{"compound": "Fe3CoPt2Ni2", "space_group": "Pmmm, no. 47", "system": "uniaxial [100] strain of -0.75%", "method": "GGA-PBEsol", "distance from iron to the furthest atom in its first coordination sphere [Å]": 2.594, "mean ε_trans [%]": 0.283}